* α-quartz SiO2(10-10) with 7.6 vicinal silanols per nm², surface O atom (bonded to H and Si, and to Hf of the adsorbate; donating an H bond to O; level with the adsorbate-free surface's top heavy atom) beside intact adsorbed HfCl4, coverage 0.76 per nm²: r²SCAN ΔSCF on r²SCAN+rVV10 geometries (remark: its lab check passed, but had no case like this) BE(O 1s) relative to E_vac of the surface prior to adsorption (single-line experimental calibration) 538.79 eV, O 1s CLS relative to the substrate component 0.68 eV, initial-state O 1s chemical shift referenced to the substrate signal 0.76 eV, core-hole screening contribution to the O 1s BE shift relative to the substrate signal -0.08 eV
* HfO2 (amorphous, 6.7 surface OH per nm²), surface O atom (bonded to Hf, and to Hf of the adsorbate; level with the adsorbate-free surface's top heavy atom) beside the adsorbed product of the step O-Hf(NMe2)3* + H2O → O-Hf(NMe2)2(OH)* + HNMe2 (earlier: Hf(NMe2)4 binds at O-H and loses NMe2 as HNMe2), areal coverage of 0.84 per square nanometer: HSE06 ΔSCF on r²SCAN+rVV10 geometries (remark: its lab check passed, but had no case like this; one small patch, and a learned potential made the glass; the product may have lower forms) BE(O 1s) relative to E_vac of the surface prior to adsorption (single-line experimental calibration) 534.44 eV, O 1s CLS relative to the substrate component 0.09 eV
* hydroxylated α-Al2O3(0001), with 15.3 bridging OH per nm², O atom (in CH3AlClO3; bonded to 2 O) of the adsorbed product of the step O-AlMeCl* + O3 → O-AlCl(CH2-OOOH)* (earlier: AlMe2Cl monomer binds at O-H and loses Me as CH4), coverage 0.73 per nm²: HSE06 ΔSCF on r²SCAN+rVV10 geometries (remark: its lab check passed, but had no case like this; the product may have lower forms; less sure, as electrons probably drifted into a level that the hole pulls down) BE(O 1s) relative to E_vac of the surface prior to adsorption (single-line experimental calibration) 539.08 eV, O 1s CLS relative to the substrate component 4.93 eV